DFT results

ωB97M-V/SMD//B3LYP-D4 run on silicon nitride wet-etch step in which aqueous HF with H3PO4 breaks the Si-N bond of the model cluster SiH(OH)2-NHSiH3, 3 further explicit waters, etchant at 1 mol/L, its parts already together, associative path (remark: this method missed its lab check; the change with temperature is unreliable; ωB97M-V's Si-N barriers are far below those from measured etch rates) finished: Gibbs energy barrier at 80 °C (largest rise from the reactants or any minimum reached first) = 51.0 kJ/mol, log10 of the Eyring rate per bond in s⁻¹ (80 °C, 1 mol/L of preassociated etchant) = 5.3, Gibbs energy barrier at 160 °C (largest rise from the reactants or any minimum reached first) = 68.1 kJ/mol, log10 of the Eyring rate per bond in s⁻¹ (160 °C, 1 mol/L of preassociated etchant) = 4.7
ωB97M-V/SMD//B3LYP-D4 run on aqueous cleavage of the Si-H bond of SiH-H on an edge of a ten-atom cage cut from silicon and capped with H, as on a (100) face (a cluster model of silicon) by water (helped by H3PO4), 3 further explicit waters, etchant at 1 mol/L, direct path with no adduct (remark: this method missed its lab check; the change with temperature is unreliable) finished: Gibbs energy barrier at 80 °C (largest rise from the reactants or any minimum reached first) = 152.7 kJ/mol, log10 of the Eyring rate per bond in s⁻¹ (80 °C, 1 mol/L of etchant) = -9.7, Gibbs energy barrier at 160 °C (largest rise from the reactants or any minimum reached first) = 169.4 kJ/mol, log10 of the Eyring rate per bond in s⁻¹ (160 °C, 1 mol/L of etchant) = -7.5